DFT results

With PET-MAD (a learned potential), we obtain for a Σ13(510) grain boundary in Cu with S in hole 1 and its tight atom taken out a segregation energy per point defect of -0.789 eV and a grain boundary excess volume of 0.799 Å.